Computed values

Mg$_2$CdS$_3$ (Fdd2) was studied in HSE, where its calculated band gap equals 3.6 eV.
Within r²SCAN, MnCu$_4$Sn (F$\bar{4}$3m) is found to have a shear modulus of 63 GPa and a Young's modulus of 163 GPa.
Within r²SCAN, ZnIr<sub>5</sub>Mg<sub>2</sub>B<sub>2</sub> (P4/mbm, #127) is found to have a density of 14.15 g/cm³, an energy above competing phases of -56 meV/atom, a cohesive energy of 5.79 eV/atom and a states at Fermi level of 0.30 per eV per atom.
Within r²SCAN, a (310) slab of La$_3$SbI$_3$ (I4$_1$32) is found to have a work function of 2.8 eV.
Tb2Zn2Ga3 (Cmcm) was studied in r²SCAN, where its shear modulus equals 66 GPa and its Young's modulus equals 157 GPa.
NiSi$_{31}$B$_{16}$P$_{16}$ (C2) was studied in r²SCAN, where its net magnetic moment equals 0.0 μB per atom.
In$_{24}$VSi$_{11}$S$_{36}$ (P1) was studied in r²SCAN, where its formation energy equals -0.6 eV per atom.
SnGeTe2 (Pm) was studied in r²SCAN, where its energy of the cheapest swap of two unlike atoms equals -0.06 eV.